Simulation summary

HSE run on ordered PbS0.75Se0.25 (Cmmm, orthorhombic), Pb-site Bi (next to 5 S and 1 Se), sublattice concentration 1/16 finished: substitution energy = 1.23 eV
N12-SX run on InAl3As4 (P3m1), (11-20) surface, 4.1 Å film finished: calculated band gap = 2.69 eV